Calculated properties

Formula	System	Functional	Remark	Arrhenius activation energy of molecular desorption (250 °C) [eV]	Log10 of the rate constant of molecular desorption in s⁻¹ (150 °C)	Log10 of the rate constant of molecular desorption in s⁻¹ (250 °C)	Log10 of the rate constant of molecular desorption in s⁻¹ (350 °C)
amorphous SiO2 with 4.1×10¹⁴ OH/cm²	tricarbonyl(trimethylenemethane)ruthenium adsorbed on a full inhibitor layer of (tert-butyl)(dimethylamino)dimethylsilane (bound by SiMe2(tBu)(NMe2) + H* → SiC6H15* + C2H7N; 2.1 per nm²), supercell area of 1.45 nm²	transition-state theory on optB88-vdW//r2SCAN+rVV10	not checked against measurements; one patch of a glass that a learned potential made; the slab has a lower form; with estimated vibrations	0.79	8.1	9.9	11.1